[PET-OMat-S (machine-learned potential)] monoclinic Ni₂PAs (No. 12), neutral missing As atom, 32-atom cell, from the pure elements: ΔEf = 0.80 eV
[r2SCAN+D3(BJ)] tetragonal Ga₂AlP₂Sb (100) (No. 119), 6.1 Å film (remark: doubtful: it includes the strain energy of another functional's geometry): surface energy σ = 0.94 J/m²
[r2SCAN+rVV10] CdCl2-type CoCl2 (R-3m): maximum site-projected spin moment = 2.624 Bohr magnetons [experiment: ordered moment = 3.15 μB (for Co, 4.2 K)]
[DFT (PBE)] TiRh (R-3m), (11-20) surface, 7.3 Å film (remark: doubtful: it includes the strain energy of another functional's geometry): surface energy σ = 1.79 J/m²
[r2SCAN+rVV10] monoclinic HfZrS₄ (No. 12), 2D slab, 1 layer: E_vac − E_CBM = 5.27 eV
[DFT (PBEsol)] tetragonal CeRuPO (100) (No. 129), 6.0 Å film (remark: doubtful): density of electronic states g(E) within roughly 0.2 eV on either side of the Fermi level = 1.357 states/eV per atom
[DFT (PBE)] α-cristobalite SiO₂ (001), 8.8 Å film: theoretical Eg = 3.70 eV [experiment: bulk SiO2 (quartz, P3121): band gap = 9.0 eV (approximate)]
[DFT-LDA] Janus PtSSe (No. 156), 2D slab, 1 layer (remark: doubtful): E_vac − E_CBM = 5.08 eV
[DFT (PBE)] CaZrSi2 (Amm2): E_form = -0.58 eV atom⁻¹
[r2SCAN meta-GGA] tetragonal InGa₂As₃ (100) (No. 119), 6.2 Å film: E_vac − E_CBM = 4.64 eV
[DFT (PBE)] trigonal Ga₂CO (No. 156): bulk modulus B0 = 129 GPa
[DFT-LDA] 3C-SiC (110) (No. 216), 12.4 Å film, hydrogen-capped: VBM depth below vacuum = 5.19 eV
[r2SCAN+rVV10] Sn2Ge2SSe3 (Pm), As substituting for Se (site 1 of 3), 16.7% As: a-axis length = 4.398 angstrom, lattice parameter b = 3.905 angstrom, cell parameter along the c axis = 11.39 angstrom, doped-site bond distance d_avg, averaged over the 3 nearest neighbours = 2.801 angstrom, relative change in mean atomic volume = -1.970 %
[DFT (PBEsol)] wurtzite HgTe (101̄0), 8.0 Å film: VBM depth below vacuum = 4.91 eV [experiment: HgTe (F-43m): ionisation energy = 5.5 eV (photoelectric threshold)]
[DFT (PBE)] rhombohedral In₅As₄Sb (No. 160): E_form = -0.20 eV atom⁻¹
[DFT (PBEsol)] In₆TeSe₃S₂, I incorporated on the S sublattice in a sheet, 1 in 6 (remark: doubtful): WF = 3.98 eV
[DFT (PBEsol)] monoclinic Ge₃Si₃N₈ (No. 6), neutral missing N atom (site 3 of 8), 28-atom cell: average nearest-neighbor outward relaxation at the defect site = -0.081 angstrom, maximum host-atom displacement Δr_max = 0.153 angstrom
[r2SCAN meta-GGA] Co3NiSi8 (Pm-3m), neutral Si vacancy, 24-atom cell: average nearest-neighbor outward relaxation at the defect site = -0.009 angstrom, maximum host-atom displacement Δr_max = 0.028 angstrom
[DFT (PBE)] rhombohedral NaYbS₂ (112̄0) (No. 166), 5.9 Å film: surface energy σ = 0.93 J/m²
[DFT-LDA] monoclinic Cd₂Bi₂O₄BrCl (No. 6): theoretical Eg = 2.63 eV
[DFT-LDA] tetragonal Mg₄Ag₅Cd (No. 123): density of electronic states g(E) within roughly 0.2 eV on either side of the Fermi level = 0.273 states/eV per atom
[DFT (PBE)] Ga2AlN3 (P3m1), neutral Ga vacancy (site 3 of 4), 36-atom cell, from the pure elements (remark: doubtful): ΔEf = 7.08 eV
[PET-OMAD-S (machine-learned potential)] trigonal GaAlAsSb (112̄0) (No. 156), 6.3 Å film: surface energy σ = 0.53 J/m²
[PBE+D3(BJ)] trigonal ZrSnS₄ (No. 156), Sb incorporated on the S sublattice (site 3 of 4), 2.78% Sb: a-axis length = 3.652 angstrom, cell parameter along the c axis = 11.66 angstrom, doped-site bond distance d_avg, averaged over the 3 nearest neighbours = 3.010 angstrom, relative change in mean atomic volume = 0.367 %
[PBE+D3(BJ)] monoclinic Zr₃S₄Se₂ (No. 12), 2D slab, 1 layer: cleavage energy = 0.41 J/m²
[PBE+D3(BJ)] trigonal W₂SSe₃ (No. 156), neutral Se antisite on the S site, 24-atom cell: average nearest-neighbor outward relaxation at the defect site = 0.027 angstrom, maximum host-atom displacement Δr_max = 0.027 angstrom
[DFT (PBEsol)] Na2CdSnSe4 (C2/m), (010) surface, 9.9 Å film: VBM depth below vacuum = 4.85 eV
[DFT (PBE)] NiFe, (101) slab, about 8 Å thick, with Ru for the outermost Fe: density of electronic states g(E) within roughly 0.2 eV on either side of the Fermi level = 1.152 states/eV per atom, spin polarization P close to the Fermi level = -12.28 %, maximum site-projected spin moment = 2.714 Bohr magnetons
[HSE06@PBE] GaAl4As5 (Imm2), (100) surface, 4.0 Å film: VBM depth below vacuum = 5.98 eV
[r2SCAN meta-GGA] monoclinic YNbO₄ (001) (No. 13), 7.9 Å film: surface energy σ = 1.04 J/m²
[DFT (PBEsol)] AuCuSn2 (P-3m1), (10-10) surface, 7.3 Å film: average nearest-neighbor distance ⟨dNN⟩ = 2.632 angstrom, distance between the top and bottom atomic planes of the slab = 5.602 angstrom, minimum distance between any two atoms = 2.620 angstrom
[DFT (PBEsol)] Al₆Te₂SSe₃, Sb incorporated on the Se sublattice (site 2 of 2) in a sheet, 1 in 9: substitution energy = 2.38 eV